DFT results

crystal; space group; theory; unit-cell parameter a [Å]; unit-cell parameter c [Å]; density [g/cm^3]; mean nearest-neighbour (NN) spacing [Å]
tetragonal NaTi₂CP; P4mm; PBEsol; 4.011; 5.816; 2.870; 2.232